HSE06 ΔSCF on r2SCAN+rVV10 geometries run on hydroxylated monoclinic ZrO2 (-111) facet with 4.5 μ-OH groups per nm², surface Zr atom (bonded to 6 O, and to N of the adsorbate; 1.5 Å below the adsorbate-free surface's top heavy atom) beside intact adsorbed SiMe3(NMe2), 0.75 nm⁻² coverage (remark: its lab check passed, but had no case like this; a bond of the surface opens; less sure for a transition metal in a compound) finished: EB(Zr 3d5/2) − EB(substrate Zr 3d5/2) = -0.09 eV